Calculated properties

[r2SCAN+rVV10] EuPO3F (P21/m) (remark: the magnetic order is undecided): magnetic moment per atom = 1.17 Bohr magnetons per atom
[r2SCAN] Ru4EuSrP4 (P4/mmm): magnetic moment per atom = 0.68 Bohr magnetons per atom
[PBE] ReCa2GeC (Pnma): magnetic moment per atom = 0.00 Bohr magnetons per atom
[r2SCAN] K2BiTaO6 (R-3m): magnetic moment per atom = 0.00 Bohr magnetons per atom